When an unsupported (110) nanosheet comprising 6 cationic layers of t-HfO2 (P42/nmc) (indexing cell 3.6 × 3.6 × 5.2 Å, biaxial strain: +3%, adsorbates: none, symmetry: constrained) is calculated with HSE06 on r2SCAN+rVV10 geometries (remark: not checked against measurements; keeps its phase only while its symmetry is held; the k-mesh can miss a band edge), the ionisation potential averaged over the two faces is 7.80 eV, the average electron affinity (EA) of the top and bottom surfaces is 3.03 eV and the calculated E_gap (counting any surface states) is 4.8 eV.
We ran r2SCAN+rVV10 on layered hexagonal phase of GaN with an yttrium cation fraction of 8.33%, constrained to stay flat (on a wurtzite-phase (0001) template at -3% epitaxial strain, single quasirandom Ga44Y4N48 supercell) and found that its effective CN of Ga is 3.2, its mean bond length at Ga sites is 1.851 Å, its effective CN of Y is 4.2, its mean bond length at Y sites is 2.219 Å, its effective CN of N is 3.0 and its mean bond length at N sites is 1.854 Å.
We ran PBEsol on HSE06 geometries on C on N's site in wurtzite AlN in P63mc (charge +1, spin 1, about C1 symmetry, nucleus: Al with 3 N at 1.84 to 1.87 Å and 1 C at 2.06 Å, 2.06 Å from the atom with the most spin) and found that its aluminum-27 nuclear quadrupole coupling eQV_zz/h is 9.56 MHz and its Voronoi atomic spin population ρ is 0.056 electrons.
When the (210) surface plane of MoSi2 (C11b structure, unreconstructed, vicinal to (110)) is calculated with RPBE on rescaled PBEsol geometries (remark: not checked against measurements), the electron work function is 4.5 eV.
When a freestanding (10-10)-oriented α-Al2O3 (corundum structure, R-3c) film 6 cation layers thick (hkl relative to a 4.8 Å × 4.8 Å × 13.0 Å cell, unpassivated) is calculated with r2SCAN+rVV10 (remark: not checked against measurements; the k-mesh can miss a band edge), the electron affinity measured from the bulk E_C to the mean of the two surface vacuum levels is 0.87 eV.
When adsorbed atomic F on the (111) surface of Cu in Fm-3m, #225 (unreconstructed stepped (332) surface, 11.7 Å wide terraces, close-packed B steps with triangular microfacets, F adsorbed in hcp hollows at the terrace center every 7.6 Å parallel to the step, each bound to 3 terrace Cu) is calculated with r2SCAN+rVV10 on rescaled PBEsol geometries (remark: not checked against measurements), the energy relative to the most stable terrace site is 0.05 eV.
When Ta-site Rh in amorphous Ta50C25N25 (unweighted average over sites) is calculated with RPBE on r2SCAN geometries (remark: not checked against measurements; a learned potential made the glass; some hops end in hardly any well; sites were chosen for an easy hop of the host's atom), the barrier to jump into a neighbouring Ta vacancy is 0.57 eV and the vacancy-assisted diffusion activation energy measured from the Ta self-diffusion value (difference of migration barriers, less the binding to the vacancy) is -0.16 eV.
We ran ωB97M-V without VV10//ωB97X-D3(BJ) on gaseous B(SMe)3 (name: tris(methanethiolato)borane) (remark: not checked against measurements) and found that its electronic contribution to the mean static polarizability is 17.5 Å3.
We ran r2SCAN+rVV10 on a shorted capacitor of polar (Pca21) Hf0.5Zr0.5O2 (001) between W(110) electrodes (8 cation planes thick, ordered alloy, bcc W strained to fit the film, abrupt single-domain model, polarization counted from cubic fluorite, with 1/2 O removed for each outermost cation at its top interface, polarized toward the top interface, at the interface that the polarization points away from) (remark: not checked against measurements) and found that its areal density of O(film)–W(electrode) contacts is 18.9 per nm², its shortest O(film)–W(electrode) distance is 2.07 Å, its mean separation of film O and electrode W atoms in contact across the interface is 2.18 Å, its areal density of Zr(film)–W(electrode) contacts is 13.9 per nm², its shortest Zr(film)–W(electrode) distance is 2.93 Å and its mean separation of film Zr and electrode W atoms in contact across the interface is 3.39 Å.
When the aqueous half-reaction [MnCl3(H2O)3] + e⁻ ⇌ [MnCl3(H2O)2]⁻ + H2O is calculated with PBE0-D3(BJ)/SMD//B3LYP-D4 with 12 explicit outer waters (remark: the method's mean absolute error on like measurements is 0.19 V), the standard half-cell reduction potential versus SHE is 1.43 V.
When wurtzite-type Al0.75Sc0.25N with zinc substituted on 4.17% and zirconium on 4.17% of the cation sites (fully relaxed Al32Sc12Zr2Zn2N48 supercell, one special quasi-random structure) is calculated with GGA-PBEsol, the ε_11^S (static, ⊥ c) is 10.12 and the static dielectric constant parallel to c at constant strain, ε_∥^S is 13.93.
We ran optB88-vdW//rev-vdW-DF2 on the reaction CCCCC* → CCC* + C2* on Mo(321) (remark: the same calculation in rev-vdW-DF2 missed its lab check) and found that its forward activation barrier from the adsorbed reactant is 0.58 eV.